Simulation summary

According to GGA-PBEsol, 4H-silicon carbide (biaxially strained by -1% in the (112̄0) plane) has a lattice strain perpendicular to the (112̄0) planes of 0.370 %. At the GGA-PBEsol level, siderite (FeCO3) (R-3c) (-1% biaxial strain in the (11-20) plane) shows a lattice strain perpendicular to the (112̄0) planes of 0.950 %. According to r²SCAN, the Ru-Ir compound Ru₃Ir (#164) (biaxially strained by -1% in the (112̄0) plane) has a lattice strain perpendicular to the (112̄0) planes of 0.664 %. According to PBE+D3(BJ), HfVPtSe₆ (hafnium vanadium platinum selenide) (#156) (biaxially strained by +2% in the (112̄0) plane) has a lattice strain perpendicular to the (112̄0) planes of -0.950 %.